Crystal	Symmetry	Case	Method	Calculated band gap [eV]
Sc$_2$Pd$_2$CuAu	Amm2, orthorhombic	on the lattice of Sc2Pd2AgAu	HSE06 hybrid DFT	0.00
In$_2$Al$_5$P$_3$As$_4$	R3m, rhombohedral	-4.5% uniaxial strain along [0001]	HSE06 hybrid DFT	1.70